{"formula": "a-HfO2-coated a-In3GaZn2O8", "case": "Zn atom (bonded to 4 O at 1.96 to 2.00 Å and 1 Ag at 2.59 Å; bonded to the added Ag; 2.7 Å into the amorphous In3GaZn2O8 from the interface) at interstitial Ag (charge +1; 0.5 Å into the amorphous In3GaZn2O8 from the interface) in a stack", "xc": "PBEsol ΔSCF on HSE06 geometries", "remark": "atoms' shifts narrowly missed their lab check; one small model of the interface; includes a wider rearrangement of the stack; atoms move off their sites", "Zn 2p BE shift (reference: mean peak position inside the amorphous In3GaZn2O8, defect absent) [eV]": 0.34, "initial-state (IS) core-level shift ΔEIS of Zn 2p, with the mean binding energy inside the defect-free amorphous In3GaZn2O8 taken as zero [eV]": 0.69, "core-hole screening part of the zinc 2p XPS peak shift from the mean position inside the defect-free amorphous In3GaZn2O8 layer [eV]": -0.35}